Simulation summary

HSE06 + SOC predicts that free holes in ZnBe₂Se₃ in Cc, #9 has a Seebeck coefficient at 600 K (doping 1e+18 per cm³) of 596 μV/K, a Seebeck coefficient at 600 K (doping 1e+19 per cm³) of 399 μV/K, a Seebeck coefficient at 600 K (doping 1e+20 per cm³) of 213 μV/K and a Seebeck coefficient at 600 K (doping 1e+21 per cm³) of 84 μV/K.
r²SCAN + SOC predicts that conduction electrons in MgCd₄Te₅ in I-4m2, #119 has a Seebeck coefficient at 600 K (doping 1e+18 per cm³) of -314 μV/K, a Seebeck coefficient at 600 K (doping 1e+19 per cm³) of -140 μV/K and a Seebeck coefficient at 600 K (doping 1e+20 per cm³) of -41 μV/K.
r²SCAN + SOC predicts that conduction electrons in CsZn₂HP₂O₈ in Cmce, #64 has a Seebeck coefficient at 600 K (doping 1e+18 per cm³) of -499 μV/K, a Seebeck coefficient at 600 K (doping 1e+19 per cm³) of -303 μV/K and a Seebeck coefficient at 600 K (doping 1e+20 per cm³) of -128 μV/K.
HSE06 + SOC predicts that conduction electrons in tantala (Ta₂O₅) in C2, #5 has a Seebeck coefficient at 600 K (doping 1e+18 per cm³) of -687 μV/K, a Seebeck coefficient at 600 K (doping 1e+19 per cm³) of -489 μV/K, a Seebeck coefficient at 600 K (doping 1e+20 per cm³) of -296 μV/K and a Seebeck coefficient at 600 K (doping 1e+21 per cm³) of -133 μV/K.
r²SCAN + SOC gives free holes in barium zincate (BaZnO₂) in Cmcm, #63 a Seebeck coefficient at 600 K (doping 1e+18 per cm³) of 738 μV/K, a Seebeck coefficient at 600 K (doping 1e+19 per cm³) of 540 μV/K, a Seebeck coefficient at 600 K (doping 1e+20 per cm³) of 342 μV/K and a Seebeck coefficient at 600 K (doping 1e+21 per cm³) of 151 μV/K.
r²SCAN + SOC gives conduction electrons in BaCuScSe₃ in Cmcm, #63 (remark: The undoped crystal's own electrons and holes change the coefficient by 10 μV/K or more up to 10¹⁸ per cm³ at 900 K, and the second set's often at heavier doping and lower temperature too. Those values hang on the gap, and on giving electrons and holes the same relaxation time. r2SCAN usually makes a gap too narrow. HSE06 gives these bands a gap of 1.37 eV) a Seebeck coefficient at 600 K (doping 1e+18 per cm³) of -558 μV/K, a Seebeck coefficient at 600 K (doping 1e+19 per cm³) of -362 μV/K, a Seebeck coefficient at 600 K (doping 1e+20 per cm³) of -178 μV/K and a Seebeck coefficient at 600 K (doping 1e+21 per cm³) of -60 μV/K.
HSE06 + SOC predicts that conduction electrons in In₃AlF₆ in Fmmm, #69 has a Seebeck coefficient at 600 K (doping 1e+18 per cm³) of -645 μV/K, a Seebeck coefficient at 600 K (doping 1e+19 per cm³) of -447 μV/K, a Seebeck coefficient at 600 K (doping 1e+20 per cm³) of -251 μV/K and a Seebeck coefficient at 600 K (doping 1e+21 per cm³) of -80 μV/K.
r²SCAN + SOC gives holes in CrGa4 in Im-3m (remark: The undoped crystal's own electrons and holes change the coefficient by 10 μV/K or more up to 10²¹ per cm³ at 300 K, up to 10²¹ at 600 K and up to 10²¹ at 900 K, and the second set's often at heavier doping and lower temperature too. Those values hang on the overlap, and on giving electrons and holes the same relaxation time. HSE06 gives these bands no gap) a Seebeck coefficient at 600 K (doping 1e+18 per cm³) of 26 μV/K, a Seebeck coefficient at 600 K (doping 1e+19 per cm³) of 27 μV/K, a Seebeck coefficient at 600 K (doping 1e+20 per cm³) of 34 μV/K and a Seebeck coefficient at 600 K (doping 1e+21 per cm³) of 61 μV/K.
r²SCAN + SOC gives electrons in MgTeO3 in Pnma a Seebeck coefficient at 600 K (doping 1e+18 per cm³) of -743 μV/K, a Seebeck coefficient at 600 K (doping 1e+19 per cm³) of -545 μV/K, a Seebeck coefficient at 600 K (doping 1e+20 per cm³) of -347 μV/K and a Seebeck coefficient at 600 K (doping 1e+21 per cm³) of -153 μV/K.
r²SCAN + SOC predicts that conduction electrons in KLa₂NbO₆ in C2/m, #12 has a Seebeck coefficient at 600 K (doping 1e+18 per cm³) of -712 μV/K, a Seebeck coefficient at 600 K (doping 1e+19 per cm³) of -513 μV/K, a Seebeck coefficient at 600 K (doping 1e+20 per cm³) of -315 μV/K and a Seebeck coefficient at 600 K (doping 1e+21 per cm³) of -122 μV/K.
r²SCAN + SOC predicts that electrons in K3NaW2O8 in C2/c (remark: The electrons are so heavy that they may hop rather than move in bands, which the calculation assumes) has a Seebeck coefficient at 600 K (doping 1e+18 per cm³) of -741 μV/K, a Seebeck coefficient at 600 K (doping 1e+19 per cm³) of -542 μV/K, a Seebeck coefficient at 600 K (doping 1e+20 per cm³) of -344 μV/K and a Seebeck coefficient at 600 K (doping 1e+21 per cm³) of -148 μV/K.
HSE06 + SOC gives free holes in calcium bismuth tantalate (CaBi₂Ta₂O₉) in Cmc2₁, #36 a Seebeck coefficient at 600 K (doping 1e+18 per cm³) of 811 μV/K, a Seebeck coefficient at 600 K (doping 1e+19 per cm³) of 613 μV/K, a Seebeck coefficient at 600 K (doping 1e+20 per cm³) of 415 μV/K and a Seebeck coefficient at 600 K (doping 1e+21 per cm³) of 221 μV/K.
HSE06 + SOC predicts that holes in WO2F2 in Cmcm has a Seebeck coefficient at 600 K (doping 1e+18 per cm³) of 716 μV/K, a Seebeck coefficient at 600 K (doping 1e+19 per cm³) of 517 μV/K, a Seebeck coefficient at 600 K (doping 1e+20 per cm³) of 319 μV/K and a Seebeck coefficient at 600 K (doping 1e+21 per cm³) of 125 μV/K.
r²SCAN + SOC predicts that electrons in BaHfSi3O9 in P-6c2 has a Seebeck coefficient at 600 K (doping 1e+18 per cm³) of -556 μV/K, a Seebeck coefficient at 600 K (doping 1e+19 per cm³) of -361 μV/K, a Seebeck coefficient at 600 K (doping 1e+20 per cm³) of -190 μV/K and a Seebeck coefficient at 600 K (doping 1e+21 per cm³) of -101 μV/K.
HSE06 + SOC predicts that electrons in ZnAlBS4 in I-4 has a Seebeck coefficient at 600 K (doping 1e+18 per cm³) of -532 μV/K, a Seebeck coefficient at 600 K (doping 1e+19 per cm³) of -339 μV/K, a Seebeck coefficient at 600 K (doping 1e+20 per cm³) of -183 μV/K and a Seebeck coefficient at 600 K (doping 1e+21 per cm³) of -83 μV/K.
r²SCAN + SOC gives conduction electrons in half-Heusler TiIrSb in F-43m, #216 (remark: The undoped crystal's own electrons and holes change the coefficient by 10 μV/K or more up to 10¹⁹ per cm³ at 900 K, and the second set's often at heavier doping and lower temperature too. Those values hang on the gap, and on giving electrons and holes the same relaxation time. HSE06 gives these bands a gap of 1.59 eV) a Seebeck coefficient at 600 K (doping 1e+18 per cm³) of -661 μV/K, a Seebeck coefficient at 600 K (doping 1e+19 per cm³) of -464 μV/K, a Seebeck coefficient at 600 K (doping 1e+20 per cm³) of -274 μV/K and a Seebeck coefficient at 600 K (doping 1e+21 per cm³) of -138 μV/K.
HSE06 + SOC gives free holes in CuMgVO₄ in Cmcm, #63 a Seebeck coefficient at 600 K (doping 1e+18 per cm³) of 830 μV/K, a Seebeck coefficient at 600 K (doping 1e+19 per cm³) of 631 μV/K, a Seebeck coefficient at 600 K (doping 1e+20 per cm³) of 433 μV/K and a Seebeck coefficient at 600 K (doping 1e+21 per cm³) of 236 μV/K.
r²SCAN + SOC gives free holes in CuSnAsS₄ in Imma, #74 (remark: The undoped crystal's own electrons and holes change the coefficient by 10 μV/K or more up to 10¹⁸ per cm³ at 300 K, up to 10¹⁹ at 600 K and up to 10²⁰ at 900 K, and the second set's often at heavier doping and lower temperature too. Those values, of which some even have their sign reversed, hang on the gap, and on giving electrons and holes the same relaxation time. r2SCAN usually makes a gap too narrow. HSE06 gives these bands a gap of 0.66 eV) a Seebeck coefficient at 600 K (doping 1e+18 per cm³) of -65 μV/K, a Seebeck coefficient at 600 K (doping 1e+19 per cm³) of 188 μV/K, a Seebeck coefficient at 600 K (doping 1e+20 per cm³) of 303 μV/K and a Seebeck coefficient at 600 K (doping 1e+21 per cm³) of 126 μV/K.
r²SCAN + SOC gives conduction electrons in SrNb₆O₁₆ in Amm2, #38 a Seebeck coefficient at 600 K (doping 1e+18 per cm³) of -648 μV/K, a Seebeck coefficient at 600 K (doping 1e+19 per cm³) of -450 μV/K, a Seebeck coefficient at 600 K (doping 1e+20 per cm³) of -257 μV/K and a Seebeck coefficient at 600 K (doping 1e+21 per cm³) of -85 μV/K.
HSE06 + SOC predicts that free holes in calcium tellurate (CaTeO₄) in Pbcn, #60 has a Seebeck coefficient at 600 K (doping 1e+18 per cm³) of 801 μV/K, a Seebeck coefficient at 600 K (doping 1e+19 per cm³) of 602 μV/K, a Seebeck coefficient at 600 K (doping 1e+20 per cm³) of 405 μV/K and a Seebeck coefficient at 600 K (doping 1e+21 per cm³) of 214 μV/K.
HSE06 + SOC gives free holes in 1:2 ordered perovskite barium calcium niobate a Seebeck coefficient at 600 K (doping 1e+18 per cm³) of 812 μV/K, a Seebeck coefficient at 600 K (doping 1e+19 per cm³) of 614 μV/K, a Seebeck coefficient at 600 K (doping 1e+20 per cm³) of 415 μV/K and a Seebeck coefficient at 600 K (doping 1e+21 per cm³) of 217 μV/K.
HSE06 + SOC predicts that free holes in SiNF in Pmn2₁, #31 has a Seebeck coefficient at 600 K (doping 1e+18 per cm³) of 693 μV/K, a Seebeck coefficient at 600 K (doping 1e+19 per cm³) of 495 μV/K, a Seebeck coefficient at 600 K (doping 1e+20 per cm³) of 300 μV/K and a Seebeck coefficient at 600 K (doping 1e+21 per cm³) of 131 μV/K.
r²SCAN + SOC predicts that conduction electrons in YCuW₂O₈ in P-1, #2 (remark: The undoped crystal's own electrons and holes change the coefficient by 10 μV/K or more up to 10¹⁸ per cm³ at 900 K, and the second set's often at heavier doping and lower temperature too. Those values hang on the gap, and on giving electrons and holes the same relaxation time. r2SCAN usually makes a gap too narrow. HSE06 gives these bands a gap of 2.35 eV) has a Seebeck coefficient at 600 K (doping 1e+18 per cm³) of -709 μV/K, a Seebeck coefficient at 600 K (doping 1e+19 per cm³) of -511 μV/K, a Seebeck coefficient at 600 K (doping 1e+20 per cm³) of -314 μV/K and a Seebeck coefficient at 600 K (doping 1e+21 per cm³) of -129 μV/K.
r²SCAN + SOC gives conduction electrons in lanthanum dititanate pyrochlore a Seebeck coefficient at 600 K (doping 1e+18 per cm³) of -732 μV/K, a Seebeck coefficient at 600 K (doping 1e+19 per cm³) of -534 μV/K, a Seebeck coefficient at 600 K (doping 1e+20 per cm³) of -342 μV/K and a Seebeck coefficient at 600 K (doping 1e+21 per cm³) of -184 μV/K.
r²SCAN + SOC gives conduction electrons in strontium hexafluoroaurate (SrAu₂F₁₂) in P-4m2, #115 a Seebeck coefficient at 600 K (doping 1e+18 per cm³) of -719 μV/K, a Seebeck coefficient at 600 K (doping 1e+19 per cm³) of -521 μV/K, a Seebeck coefficient at 600 K (doping 1e+20 per cm³) of -326 μV/K and a Seebeck coefficient at 600 K (doping 1e+21 per cm³) of -148 μV/K.
HSE06 + SOC predicts that holes in NbP in I41md has a Seebeck coefficient at 600 K (doping 1e+18 per cm³) of -10 μV/K, a Seebeck coefficient at 600 K (doping 1e+19 per cm³) of -5 μV/K, a Seebeck coefficient at 600 K (doping 1e+20 per cm³) of 36 μV/K and a Seebeck coefficient at 600 K (doping 1e+21 per cm³) of 55 μV/K.
r²SCAN + SOC gives conduction electrons in wurtzite beryllium telluride a Seebeck coefficient at 600 K (doping 1e+18 per cm³) of -681 μV/K, a Seebeck coefficient at 600 K (doping 1e+19 per cm³) of -483 μV/K, a Seebeck coefficient at 600 K (doping 1e+20 per cm³) of -293 μV/K and a Seebeck coefficient at 600 K (doping 1e+21 per cm³) of -131 μV/K.
r²SCAN + SOC predicts that electrons in SrAl2O4 in Ama2 has a Seebeck coefficient at 600 K (doping 1e+18 per cm³) of -483 μV/K, a Seebeck coefficient at 600 K (doping 1e+19 per cm³) of -288 μV/K and a Seebeck coefficient at 600 K (doping 1e+20 per cm³) of -116 μV/K.
HSE06 + SOC predicts that conduction electrons in strontium magnesium tungstate (Sr₂MgWO₆) in I4/m, #87 has a Seebeck coefficient at 600 K (doping 1e+18 per cm³) of -767 μV/K, a Seebeck coefficient at 600 K (doping 1e+19 per cm³) of -569 μV/K, a Seebeck coefficient at 600 K (doping 1e+20 per cm³) of -371 μV/K and a Seebeck coefficient at 600 K (doping 1e+21 per cm³) of -180 μV/K.
HSE06 + SOC predicts that electrons in La2GaAlO6 in C2/m has a Seebeck coefficient at 600 K (doping 1e+18 per cm³) of -509 μV/K, a Seebeck coefficient at 600 K (doping 1e+19 per cm³) of -313 μV/K and a Seebeck coefficient at 600 K (doping 1e+20 per cm³) of -135 μV/K.
r²SCAN + SOC predicts that holes in CdZn4Se5 in R3m has a Seebeck coefficient at 600 K (doping 1e+18 per cm³) of 532 μV/K, a Seebeck coefficient at 600 K (doping 1e+19 per cm³) of 336 μV/K, a Seebeck coefficient at 600 K (doping 1e+20 per cm³) of 162 μV/K and a Seebeck coefficient at 600 K (doping 1e+21 per cm³) of 67 μV/K.
HSE06 + SOC gives conduction electrons in LiSrSbS₃ in P2₁/c, #14 a Seebeck coefficient at 600 K (doping 1e+18 per cm³) of -506 μV/K, a Seebeck coefficient at 600 K (doping 1e+19 per cm³) of -310 μV/K, a Seebeck coefficient at 600 K (doping 1e+20 per cm³) of -137 μV/K and a Seebeck coefficient at 600 K (doping 1e+21 per cm³) of -42 μV/K.